{"formula": "TiVS2Se2", "sg": "P-3m1, #164", "xc": "r2SCAN+D3(BJ)+SOC", "net spin moment [μB per atom]": 0.2}
{"formula": "CaVZnF6", "sg": "P312, #149", "case": "(0001) plane strained biaxially by +3.6%, remaining dimensions unchanged", "xc": "hybrid DFT (HSE06)", "net spin moment [μB per atom]": 0.3}
{"formula": "InCdVBr6", "sg": "P312", "xc": "HISS", "net spin moment [μB per atom]": 0.2}
{"formula": "nickel gallium sulfide", "sg": "C2/m, #12", "xc": "r2SCANh", "net spin moment [μB per atom]": 0.0}
{"formula": "Mg3Y2Mn", "sg": "P4/mmm, #123", "xc": "PBEsol+SOC", "net spin moment [μB per atom]": 0.5}
{"formula": "Fe9Al2Zn", "sg": "P-3m1", "xc": "PBEsol+SOC", "net spin moment [μB per atom]": 1.8}
{"formula": "ScTiFe2Re2", "sg": "Imm2", "xc": "r2SCAN+rVV10", "remark": "doubtful", "net spin moment [μB per atom]": 0.7}
{"formula": "FeB-type manganese monoboride", "case": "+1% (100) biaxial strain", "xc": "r2SCAN+rVV10", "net spin moment [μB per atom]": 1.0, "experiment": "unstrained MnB (Pnma): saturation moment per atom 0.96 μB"}
{"formula": "Co4PtNi", "sg": "P6/mmm", "xc": "r2SCAN+SOC", "net spin moment [μB per atom]": 1.5}
{"formula": "Mn3Pt2", "sg": "P4/mmm, #123", "case": "[100] axis strained uniaxially by -2%", "xc": "DFT (r2SCAN)", "remark": "not the ground state", "net spin moment [μB per atom]": 2.6}
{"formula": "BaNiZnCl6", "sg": "P312", "xc": "PBEsol+SOC", "net spin moment [μB per atom]": 0.2}
{"formula": "Co2Ni", "sg": "P-3m1, #164", "xc": "PBEsol+SOC", "net spin moment [μB per atom]": 1.3}
{"formula": "RuAlCl6", "sg": "R-3m", "xc": "rVV10", "remark": "not the ground state", "net spin moment [μB per atom]": 0.0}
{"formula": "Mn6InGaC2", "sg": "Fm-3m", "xc": "PBEsol+SOC", "net spin moment [μB per atom]": 1.6}
{"formula": "MnAs2", "sg": "Pnnm, #58", "xc": "hybrid DFT (HSE06)", "net spin moment [μB per atom]": 1.5}
{"formula": "HfCo2Al", "sg": "I4/mmm, #139", "xc": "PBEsol+SOC", "net spin moment [μB per atom]": 0.2, "experiment": "HfCo2Al (Heusler): saturation moment per atom 0.205 μB"}